Calculated properties

Crystal  System  Theory  Remark  Depth of the bulk conduction band minimum below the mean vacuum level of the two faces [eV]
unsupported 6-cation-layer ZrO<sub>2</sub> (001) slab cleaved from the tetragonal P42/nmc phase  (a, b, c) = (3.6, 3.6, 5.2) Å for indexing, bare slab in a (1 × 2) simulation cell  one-shot HSE06 on r2SCAN+rVV10 orbitals and geometries  not checked against measurements; the k-mesh can miss a band edge  3.04